Task: estimate the LDA result for a (110) slab of CaLi2I4 (space group C2/m) (17.3 Å thick film).
Answer: ionization potential (IP) 6.66 eV

Q: What does rVV10 give for a (100) slab of Zn3SSeTe (space group Imm2) (8.1 Å thick film)?
A: The ionization potential (IP) is 5.35 eV.

Task: estimate the TASK result for a (100) slab of Sn2ZrHfS8 (approx. thickness 12 Å, Te instead of the outermost S).
Answer: ionization potential (IP) 5.42 eV

Q: What does HSE06 give for a (100) slab of CuLi5O4 (space group P-1) (6.6 Å thick film)?
A: The ionization potential (IP) is 5.38 eV.

Task: estimate the rVV10 result for a nanosheet of Sn3Se3S (space group P21/m) (N = 2 layers).
Answer: ionization potential (IP) 5.02 eV

Task: estimate the HSE06 result for a (100) slab of ULi3O4 (space group I4/mmm) (6.7 Å thick film) (remark: doubtful: the result may owe much to the strain of another method's geometry).
Answer: ionization potential (IP) 2.73 eV

Task: estimate the LDA result for a nanosheet of AuPS2 (space group Pm) (N = 2 layers) (remark: doubtful).
Answer: ionization potential (IP) 4.72 eV

Task: estimate the rVV10 result for a nanosheet of GaIn7Se8 (space group R3m) (N = 2 layers) (remark: doubtful).
Answer: ionization potential (IP) 5.75 eV

Task: estimate the r2SCAN result for a (010) slab of RuPSe (space group P21/c) (11.8 Å thick film).
Answer: ionization potential (IP) 4.87 eV

Q: What does PBEsol give for the (100) surface of SrCaZnAs2 (space group Cmc21) (8.5 Å film)?
A: The ionization potential (IP) is 3.79 eV.

Q: What does HISS give for a (100) slab of MnInF3 (space group C2/m) (16.2 Å thick film) (remark: not the ground state)?
A: The ionization potential (IP) is 6.13 eV.

Task: estimate the PBEsol result for the (100) surface of Li2InSbSe4 (space group I-4m2) (8.4 Å film).
Answer: ionization potential (IP) 4.69 eV

Task: estimate the HSE06 result for a (11-20) slab of VInMgCl6 (space group P312) (6.3 Å thick film).
Answer: ionization potential (IP) 7.33 eV

Task: estimate the MVS result for a (010) slab of SnNaF2Br (space group P21/m) (8.1 Å thick film).
Answer: ionization potential (IP) 5.80 eV

Task: estimate the LDA result for a (11-20) slab of CdMgTe2 (space group R3m) (11.4 Å thick film).
Answer: ionization potential (IP) 5.62 eV

Task: estimate the r2SCAN+rVV10 result for a (100) slab of NiSr2O3Cl (space group P4/nmm) (7.6 Å thick film).
Answer: ionization potential (IP) 4.95 eV